{"compound": "RuCu2", "space_group": "Fm-3m", "method": "PBE", "magnetization M [μB per atom]": 0.6}
{"compound": "AlB3N3P", "space_group": "Cm", "method": "PET-OMat-S (machine-learned potential)", "bulk modulus B0 [GPa]": 214}
{"compound": "SbBN2", "space_group": "P-6m2", "method": "rev-vdW-DF2", "density [g/cm^3]": 5.490, "avg. NN distance rNN [Å]": 1.981, "lattice constant a [Å]": 3.431, "unit cell dimension c [Å]": 4.765, "average Sb-site bond length (3 nearest neighbors) [Å]": 1.981}
{"compound": "SrMg2N2", "space_group": "P-3m1", "method": "PBE", "isotropic shear modulus μ (Hill approximation) [GPa]": 70.38, "polycrystalline Young's modulus (Hill) [GPa]": 168.7, "elastic stiffness c11 [GPa]": 185.6, "elastic stiffness c12 [GPa]": 47.08, "elastic stiffness c13 [GPa]": 48.60}
{"compound": "Sr2HfZrO6", "space_group": "Pmna", "method": "PBE", "formation enthalpy [eV atom⁻¹]": -3.3}
{"compound": "B2NP", "space_group": "Cm", "system": "under uniaxial strain of -2.4% in the [001] direction", "method": "PBE+D3", "theoretical Eg [eV]": 0.0}
{"compound": "MgAuP", "space_group": "P-62m", "method": "LDA", "mean atomic volume [Å3/atom]": 17}
{"compound": "2H-aluminium phosphide", "system": "under uniaxial strain of +1% in the [1-100] direction", "method": "PET-OMAD-S (machine-learned potential)", "remark": "without LO-TO splitting", "maximum zone-center phonon frequency (no LO-TO splitting) [cm^-1]": 430}
{"compound": "Zn4Se3Te", "space_group": "P3m1", "method": "r2SCAN", "theoretical direct band gap [eV]": 1.117}
{"compound": "TiMo3N4", "space_group": "P2/m", "system": "(001) biaxial strain, ε = +0.8%", "method": "PBEsol", "mean atomic volume [Å3/atom]": 10}
{"compound": "rhombohedral BiAlO3", "space_group": "R3c", "system": "under uniaxial strain of +1.2% in the [0001] direction", "method": "PET-MAD-S 1.6 (machine-learned potential)", "mean atomic volume [Å3/atom]": 11}
{"compound": "NbTiO4", "space_group": "I-4m2", "method": "BLYP", "magnetization M [μB per atom]": 0.1}